Simulation summary

When Tl3VSe4 (space group I-43m) (+3% biaxial strain in the (111) plane) is calculated with r²SCAN, the lowest optical phonon at the zone centre (negative if imaginary) is 27.65 cm⁻¹, the mean electronic relative permittivity is 7.899 and the long-wavelength refractive index (mean over directions) is 2.810.
When orthorhombic PtAl3Mo4 (space group Cmm2, no. 35) is calculated with GGA-PBEsol, the lowest optical phonon at the zone centre (negative if imaginary) is -69.28 cm⁻¹.